Task: estimate the r2SCAN+rVV10 result for Pt(110)/Ca3WO6(010) (remark: this method failed a lab check: work of separation).
Answer: work of interfacial separation 1.73 J m-2

Q: What does r2SCAN with hybrid band edges give for the Si3N4–GaN interface (remark: a learned potential made the glass)?
A: The VBM of GaN relative to Si3N4 is -0.0870 eV.
In the lab, the interface of GaN with Si3N4 shows a valence band offset of 0.4 eV (Si3N4's edge is the higher, (0001) face, type II alignment, on GaN (0001), photoemission).

Q: What does r2SCAN+rVV10 give for Ia-3 In2O3(110) on P-3m1 SrMg2As2(10-11)?
A: The work of interfacial separation is 1.56 J m-2, the smallest cross-interface atomic separation is 1.93 Å and the interfacial dipole energy is 0.725 eV.

Task: estimate the r2SCAN+rVV10 result for BAs(110)/Ga2AsP(100) [zincblende (110)].
Answer: work of interfacial separation 1.22 J m-2, smallest cross-interface atomic separation 2.03 Å and interfacial dipole energy 0.209 eV

Q: What does r2SCAN+rVV10 give for CaCN2(01-12)/LiCl(100)?
A: The work of interfacial separation is 0.609 J m-2, the smallest cross-interface atomic separation is 2.14 Å and the interfacial dipole energy is -0.792 eV.

Task: estimate the r2SCAN+rVV10 with HSE06 band edges result for Rb2PtC2(10-10) deposited on HfS2(0001).
Answer: VBM of Rb2PtC2 relative to HfS2 1.53 eV and CBM of Rb2PtC2 relative to HfS2 1.17 eV

Task: estimate the HSE06 with spin–orbit coupling result for the GaP–AlxGa1−xP (x = 0.3125) heterointerface on AlP(001).
Answer: CBM of Al0.3125Ga0.6875P relative to GaP -0.148 eV, VBM of GaP relative to Al0.3125Ga0.6875P 0.194 eV, calculated band gap of GaP 2.15 eV and calculated band gap of Al0.3125Ga0.6875P 2.19 eV

Q: What does HSE06 with r2SCAN's spin-orbit shift give for a MoSe2/PdSe2 heterobilayer?
A: The calculated band gap of PdSe2 is 2.25 eV and the calculated band gap of MoSe2 is 1.79 eV.

Q: What does r2SCAN+rVV10 give for Fd-3m PrMg2(111) on P-3m1 CaMg2Bi2(0001) (remark: this method failed a lab check: work of separation)?
A: The work of interfacial separation is 1.27 J m-2.

Q: What does r2SCAN+rVV10 give for Pnma Sb2Se3(100) on I41/amd TiO2(112)?
A: The work of interfacial separation is 0.250 J m-2, the smallest cross-interface atomic separation is 2.78 Å and the interfacial dipole energy is -0.599 eV.

Task: estimate the r2SCAN+rVV10 result for Ti2AlC(0001)/cubic HfO2(111).
Answer: smallest cross-interface atomic separation 2.08 Å and interfacial dipole energy 1.25 eV

Task: estimate the r2SCAN+rVV10 result for ZnO(11-20)/BiTaO4(010).
Answer: work of interfacial separation 1.08 J m-2, smallest cross-interface atomic separation 2.03 Å and interfacial dipole energy 1.77 eV